1. individual Mn atom on the (100) surface of Ir: transition-state theory on RPBE with r2SCAN+rVV10's prefactor (remark: the same calculation in r2SCAN+rVV10 missed its lab check on barriers) site-to-site jump frequency per path along the easiest direction at 25 °C 5.4 s⁻¹, site-to-site jump frequency per path along the easiest direction at 100 °C 1300 s⁻¹, site-to-site jump frequency per path along the easiest direction at 250 °C 660000 s⁻¹, site-to-site jump frequency per path along the easiest direction at 400 °C 2.1e+07 s⁻¹
2. a single Pd adatom on monolayer 1T-PtS2: transition-state theory on r2SCAN+rVV10 (remark: this method missed its lab check on barriers; only a scale, as the barrier is under 3 kT) site-to-site jump frequency per path along the easiest direction at 25 °C 1.1e+11 s⁻¹, site-to-site jump frequency per path along the easiest direction at 100 °C 1.7e+11 s⁻¹, site-to-site jump frequency per path along the easiest direction at 250 °C 2.8e+11 s⁻¹, site-to-site jump frequency per path along the easiest direction at 400 °C 3.7e+11 s⁻¹